DFT results

methylated amorphous SiO2 (a model of SiOCH), with 2.8 Si-CH3 and 1.4 OH per nm², carrying the product of C-H* + RuO4 → C-(RuO4·H)*, H2 adsorbed, 1.45 nm² periodic slab, gas held at 10 Pa by transition-state theory on optB88-vdW//r2SCAN+rVV10 (remark: not checked against measurements; one patch of a glass that a learned potential made; the slab may have a lower form) → log10(θ) at adsorption-desorption equilibrium for the intact molecule, 250 °C, reactions ignored -8.0